1. Zr3S3Se2Te (P3m1): r2SCAN+D3(BJ) electronic density of states near the Fermi level (within about 0.2 eV) 0.187 states/eV per atom
2. Ga3Na4Ge (Pmm2): r²SCAN cell volume per atom 26.3 Å³ per atom
3. Ti6TeS (Amm2), ordered Amm2 structure with 0% unlike-atom pairs: GGA-PBEsol electronic density of states near the Fermi level (within about 0.4 eV) 0.914 states/eV per atom
4. Y2CAt2 (P-3m1): HSE06+D3(BJ) calculated smallest direct gap 1.597 eV